Calculated properties

| Crystal | Space group | System | Theory | Remark | Result |
|---|---|---|---|---|---|
| polar orthorhombic (Pca21) HfO2 with Ba on 6.25% of the cation sites and W on 6.25% of the cation sites | - | stress-free, one quasi-random Hf28Ba2W2O64 cell, single domain, axis 1 the long one and 3 along the polarization as counted from fluorite | HSE06 | not checked against measurements | elastic constant C44 74 GPa; elastic constant C55 46 GPa; elastic constant C66 82 GPa |
| amorphous In-Ga oxide (In:Ga = 1:5) | - | O atom (bonded to 3 Ga; 2.83 Å from the defect) at interstitial H (charge -1; as a hydroxyl; nearest metals Ga at 2.2 Å, Ga at 2.3 Å, In at 2.7 Å, Ga at 3.3 Å and Ga at 3.6 Å) | HSE06 on r2SCAN geometries | such values missed their lab check; a learned potential made the glass; the structure isn't a minimum in HSE06; it may ionize in a larger cell; metals trap two of the electrons, and in HSE06 such forms are almost never as stable as charge +1 | quadrupole coupling C_Q of ¹⁷O 6.35 MHz |
| aqueous cleavage of the Si-O bond of Si(CH3)(OH)2-OSiH3 (a cluster model of a low-k organosilicate) by H2O2 (keeping its O-O bond) | - | 3 additional explicit water molecules, 1 M etchant, associative pathway, not the lowest path found | PBE0-D3(BJ)/SMD//B3LYP-D4 | this method missed its lab check | Gibbs energy barrier at 25 °C (largest rise from the reactants or any minimum reached first) 96.4 kJ/mol |
| pristine Ru(0001) | - | band of the C-O stretch of CO bonded to W (the higher in wavenumber of 2 such; one mode per cell) at the reacting site before the step W(CO)5* → W(CO)4* + CO* (earlier: W(CO)6 dissociates at its bond to CO), in-plane cell area of 1.0 nm² | r2SCAN+rVV10 | - | mean length of the stretching bonds 1.144 Å; Cartesian force constant between the bond's two atoms (along the bond) 104.5 eV/Å² |
| Re diffusion along the coincidence interface of Rh(111) with Al-terminated α-Al2O3(0001) | - | matched at 3:1 surface cells, rotated by 30°, Al2O3 strained by -2.2% and -2.2% | r2SCAN | this method missed its lab check; an idealized interface; not relaxed in its magnetic state; the cell's two interfaces act on each other across the thin layer | activation energy in the easiest direction minus the bulk's -0.67 eV; activation energy in the easiest direction minus the bulk's, plus the segregation energy -0.92 eV |
| Ti$_{2}$AlN | P6$_{3}$/mmc | chlorine interstitial defect (Cl$_{i}$), most stable position, Cl coordination: 2 Ti + 3 Al, Cl precursor: HCl, by-product: H$_{2}$ | r2SCAN+rVV10 on rescaled r2SCAN geometries | not checked against measurements | solution energy (without zero-point energy) 2.74 eV; solution energy (with zero-point energy from r2SCAN) 2.75 eV |
| bare anatase TiO$_{2}$(101) | - | reaction SiCl4 → SiCl3* + Cl* (dissociative adsorption), in-plane supercell area of 1.16 nm² | r2SCAN+rVV10 | - | calculated gap of the thin slab with its surface states (before the step) 2.89 eV; calculated gap of the thin slab with its surface states (at the transition state) 2.88 eV; calculated gap of the thin slab with its surface states (with the products adsorbed) 2.46 eV |
| model 3 of the SiO$_{2}$/Si(001) interface | - | added S atom (bonded to 1 H at 1.34 Å and 1 Si at 2.15 Å with an angle of 92°; 0.5 Å into the amorphous SiO2 from the interface) at a Si dangling bond (backed by three Si, a centre of the Pb family) with added SH (charge 0; 0.3 Å into the amorphous SiO2 from the interface) in a stack | HSE06 | one small model of the interface | intrinsic-atomic-orbital (IAO) charge of S (ground state) -0.25 e |
| a-InGaO (In:Ga = 1:1) | - | In atom (bonded to 6 O; 3.16 Å from the defect) at an O vacancy (charge +2; the missing O was bonded to 2 In and 1 Ga; nearest metals In at 1.9 Å, In at 2.3 Å, Ga at 2.6 Å, Ga at 3.1 Å and In at 3.2 Å) | HSE06 on r2SCAN geometries | such values missed their lab check, which had only other elements; a learned potential made the glass | quadrupole coupling C_Q of ¹¹⁵In 244 MHz |
| amorphous In-Ga-Zn oxide (In:Ga:Zn = 1:3:6) | - | Ga atom (neighbours O at 1.80, 1.82, 1.85 and 1.90 Å; nearest metal Zn at 3.13 Å; 6.89 Å from the defect) at an O vacancy holding one H (charge 0; as H on metal; the missing O was bonded to 4 Zn; nearest metals Zn at 1.8 Å, Zn at 2.2 Å, Zn at 2.8 Å, Zn at 2.9 Å and In at 3.4 Å) | r2SCAN | not checked against measurements; a learned potential made the glass; it may ionize in a larger cell; this method's Ga and In couplings were 30 to 70% too small in two measured radicals; the isotropic part lacks core polarization; this form is never the stable one in HSE06 | isotropic ⁶⁹Ga hyperfine coupling 132 MHz; principal ⁶⁹Ga hyperfine value (smallest in size) 128 MHz; principal ⁶⁹Ga hyperfine value (middle in size) 128 MHz; principal ⁶⁹Ga hyperfine value (largest in size) 142 MHz |
| β-Si$_{3}$N$_{4}$(10-10) surface with 4.5 NH$_{2}$ groups and 4.5 NH groups per nm² | - | etch step (*N)3SiF + HF(g) → (*N)2SiF2 + *NH (HF breaking the Si-N back bond, with a neighbouring group of the surface as the proton's relay), simulation cell of 1.32 nm² | r2SCAN+rVV10 | not checked against measurements | adsorption energy before reaction (negative if bound) -0.95 eV; reaction energy (from the separated reactants to the product) -0.45 eV; reaction energy (from the separated reactants to the product, at the best site found) -0.69 eV |
| hydroxylated monoclinic ZrO$_{2}$(001) (bridging OH density 7.5 nm⁻²) | - | band of the O-H stretch of OH bonded to two Zr (one mode per cell) at the reacting site after the step O-H* + MoO2Cl2 → O-MoO2Cl* + HCl, in-plane cell area of 1.1 nm² | PBEsol | not checked against measurements; the product may have lower forms; rough, from few k-points | infrared intensity (per cell, summed over both in-plane directions) 8.5 km/mol |